Simulation summary

the gas-phase abstraction B(CH3)3 + CF3 → B(CH2)(CH3)2 + CHF3; transition-state theory with Eckart tunneling on PBE0-D3(BJ)//ωB97X-D3(BJ); log10 of the rate constant in cm³ molecule⁻¹ s⁻¹ (100 °C, high-pressure limit) -15.9; log10 of the rate constant in cm³ molecule⁻¹ s⁻¹ (200 °C, high-pressure limit) -15.5; log10 of the rate constant in cm³ molecule⁻¹ s⁻¹ (300 °C, high-pressure limit) -15.2; log10 of the rate constant in cm³ molecule⁻¹ s⁻¹ (400 °C, high-pressure limit) -15.0
gas-phase abstraction Sc(MeCp)3 + OH → Sc(cyclo[C(CH2)CHCHCHCH])(MeCp)2 + H2O; transition-state theory with Eckart tunneling on PW6B95-D3(BJ)//ωB97X-D3(BJ) (remark: not checked against measurements; in ωB97M-V at 300 °C it's limited by collisions, so only an upper bound; overstated, as the saddle lies below the reactants); log10 of the rate constant in cm³ molecule⁻¹ s⁻¹ (100 °C, high-pressure limit) -9.3; log10 of the rate constant in cm³ molecule⁻¹ s⁻¹ (200 °C, high-pressure limit) -9.2; log10 of the rate constant in cm³ molecule⁻¹ s⁻¹ (300 °C, high-pressure limit) -9.2; log10 of the rate constant in cm³ molecule⁻¹ s⁻¹ (400 °C, high-pressure limit) -9.1
gas-phase reaction IrF$_6$ + CH$_3$SH → Ir(CH$_3$S)F$_5$ + HF; transition-state theory with Eckart tunneling on PBE0-D3(BJ)//ωB97X-D3(BJ) (remark: the same calculation in ωB97M-V missed its lab check on rates; one step's saddle wasn't found in DFT; needs a change of spin, so may be far slower; strong spin-orbit coupling is left out); log10 of the rate constant in cm³ molecule⁻¹ s⁻¹ (100 °C, quartet path, high-pressure limit) -16.0; log10 of the rate constant in cm³ molecule⁻¹ s⁻¹ (200 °C, quartet path, high-pressure limit) -15.2; log10 of the rate constant in cm³ molecule⁻¹ s⁻¹ (300 °C, quartet path, high-pressure limit) -14.7; log10 of the rate constant in cm³ molecule⁻¹ s⁻¹ (400 °C, quartet path, high-pressure limit) -14.3
gas-phase reaction Rh(CH$_2$CHCH$_2$)(CO)$_2$ + HBr → RhBr(CO)$_2$ + CH$_3$CHCH$_2$; transition-state theory with Eckart tunneling on ωB97M-V//ωB97X-D3(BJ) (remark: this method missed its lab check on rates); log10 of the rate constant in cm³ molecule⁻¹ s⁻¹ (100 °C, high-pressure limit) -20.4; log10 of the rate constant in cm³ molecule⁻¹ s⁻¹ (200 °C, high-pressure limit) -19.0; log10 of the rate constant in cm³ molecule⁻¹ s⁻¹ (300 °C, high-pressure limit) -18.0; log10 of the rate constant in cm³ molecule⁻¹ s⁻¹ (400 °C, high-pressure limit) -17.3
gas-phase ligand exchange between InH$_2$F and SiH$_4$ to form InH$_3$ and SiH$_3$F; transition-state theory with Eckart tunneling on PBE0-D3(BJ)//ωB97X-D3(BJ) (remark: not checked against measurements; overstated, as the saddle lies below the reactants); log10 of the rate constant in cm³ molecule⁻¹ s⁻¹ (100 °C, high-pressure limit) -13.3; log10 of the rate constant in cm³ molecule⁻¹ s⁻¹ (200 °C, high-pressure limit) -13.2; log10 of the rate constant in cm³ molecule⁻¹ s⁻¹ (300 °C, high-pressure limit) -13.0; log10 of the rate constant in cm³ molecule⁻¹ s⁻¹ (400 °C, high-pressure limit) -12.9
addition reaction MoOCl$_3$ + HI → Mo(OH)Cl$_3$I in the gas phase; transition-state theory with Eckart tunneling on r²SCAN-D4//ωB97X-D3(BJ) (remark: not checked against measurements; may be far slower at low pressure); log10 of the rate constant in cm³ molecule⁻¹ s⁻¹ (100 °C, high-pressure limit) -18.6; log10 of the rate constant in cm³ molecule⁻¹ s⁻¹ (200 °C, high-pressure limit) -17.7; log10 of the rate constant in cm³ molecule⁻¹ s⁻¹ (300 °C, high-pressure limit) -17.1; log10 of the rate constant in cm³ molecule⁻¹ s⁻¹ (400 °C, high-pressure limit) -16.6
gas-phase reaction HfCp2Cl2 + cyclo[CH2SiH2CH2SiH2] → Hf(CH2SiH2CH2SiH2Cl)Cp2Cl, second reactant: a molecular model of a carbosilane ring of two Si; surface modeled: a low-k organosilicate; transition-state theory with Eckart tunneling on r²SCAN-D4//ωB97X-D3(BJ) (remark: not checked against measurements; another of the model's groups binds in the highest saddle, which may lie too low); log10 of the rate constant in cm³ molecule⁻¹ s⁻¹ (100 °C, high-pressure limit) -35.1; log10 of the rate constant in cm³ molecule⁻¹ s⁻¹ (200 °C, high-pressure limit) -31.1; log10 of the rate constant in cm³ molecule⁻¹ s⁻¹ (300 °C, high-pressure limit) -28.5; log10 of the rate constant in cm³ molecule⁻¹ s⁻¹ (400 °C, high-pressure limit) -26.6
the gas-phase protolysis ScCp2Cl + N2H4 → Sc(NH2NH)CpCl + CpH; transition-state theory with Eckart tunneling on PBE0-D3(BJ)//ωB97X-D3(BJ) (remark: the same calculation in ωB97M-V missed its lab check on rates); log10 of the rate constant in cm³ molecule⁻¹ s⁻¹ (100 °C, high-pressure limit) -21.1; log10 of the rate constant in cm³ molecule⁻¹ s⁻¹ (200 °C, high-pressure limit) -19.8; log10 of the rate constant in cm³ molecule⁻¹ s⁻¹ (300 °C, high-pressure limit) -18.9; log10 of the rate constant in cm³ molecule⁻¹ s⁻¹ (400 °C, high-pressure limit) -18.3
the gas-phase protolysis SiH(CH3)2(OH) + H2O → SiH(CH3)(OH)2 + CH4; transition-state theory with Eckart tunneling on PBE0-D3(BJ)//ωB97X-D3(BJ) (remark: the same calculation in ωB97M-V missed its lab check on rates); log10 of the rate constant in cm³ molecule⁻¹ s⁻¹ (100 °C, high-pressure limit) -35.9; log10 of the rate constant in cm³ molecule⁻¹ s⁻¹ (200 °C, high-pressure limit) -31.5; log10 of the rate constant in cm³ molecule⁻¹ s⁻¹ (300 °C, high-pressure limit) -28.6; log10 of the rate constant in cm³ molecule⁻¹ s⁻¹ (400 °C, high-pressure limit) -26.5
the gas-phase protolysis Pt(CH3)3Cp + PH3 → Pt(CH3)2(PH2)Cp + CH4; transition-state theory with Eckart tunneling on PBE0-D3(BJ)//ωB97X-D3(BJ) (remark: the same calculation in ωB97M-V missed its lab check on rates); log10 of the rate constant in cm³ molecule⁻¹ s⁻¹ (100 °C, high-pressure limit) -34.8; log10 of the rate constant in cm³ molecule⁻¹ s⁻¹ (200 °C, high-pressure limit) -30.4; log10 of the rate constant in cm³ molecule⁻¹ s⁻¹ (300 °C, high-pressure limit) -27.5; log10 of the rate constant in cm³ molecule⁻¹ s⁻¹ (400 °C, high-pressure limit) -25.4
the gas-phase abstraction IrH(CO)4 + Cl → Ir(CO)4 + HCl; transition-state theory with Eckart tunneling on CCSD(T)//ωB97X-D3(BJ) (remark: not checked against measurements; in ωB97M-V at 300 °C it's limited by collisions, so only an upper bound; overstated, as the saddle lies below the reactants; strong spin-orbit coupling is left out; its basis overbinds saddles with such heavy atoms, so the barrier is probably too low); log10 of the rate constant in cm³ molecule⁻¹ s⁻¹ (100 °C, high-pressure limit) -9.4; log10 of the rate constant in cm³ molecule⁻¹ s⁻¹ (200 °C, high-pressure limit) -9.4; log10 of the rate constant in cm³ molecule⁻¹ s⁻¹ (300 °C, high-pressure limit) -9.4; log10 of the rate constant in cm³ molecule⁻¹ s⁻¹ (400 °C, high-pressure limit) -9.4
gas-phase reaction Ni(CH$_2$CHCH$_2$)$_2$ + HI → Ni(CH$_2$CHCH$_2$)I + CH$_3$CHCH$_2$; transition-state theory with Eckart tunneling on PBE0-D3(BJ)//ωB97X-D3(BJ) (remark: the same calculation in ωB97M-V missed its lab check on rates); log10 of the rate constant in cm³ molecule⁻¹ s⁻¹ (100 °C, high-pressure limit) -13.6; log10 of the rate constant in cm³ molecule⁻¹ s⁻¹ (200 °C, high-pressure limit) -13.5; log10 of the rate constant in cm³ molecule⁻¹ s⁻¹ (300 °C, high-pressure limit) -13.4; log10 of the rate constant in cm³ molecule⁻¹ s⁻¹ (400 °C, high-pressure limit) -13.3